[r²SCAN] Sr₂InAlO₅ (Pnma): density = 5.17 g/cm³, energy above competing phases = 10 meV/atom, cohesive energy = 5.47 eV/atom